WC run on GeSiC [Imm2] finished: volume = 14.2 Å³/atom